Simulation summary

BeZn2STe2 (P63mc) | DFT-r2SCAN (remark: without LO-TO splitting) | highest zone-center phonon: 579 cm⁻¹
potassium aurate (Cmcm), +1.5% biaxial strain parallel to (001) | DFT-PBEsol (remark: without LO-TO splitting) | highest zone-center phonon: 599 cm⁻¹
InAl$_{2}$GaAsBi$_{3}$ (Pm), in the unit cell of InAl$_{2}$GaAsSb$_{3}$ | DFT-PBEsol (remark: without LO-TO splitting) | highest zone-center phonon: 338 cm⁻¹
YTi2Fe3 (P4/mmm) | DFT-HSE06 (remark: without LO-TO splitting) | highest zone-center phonon: 380 cm⁻¹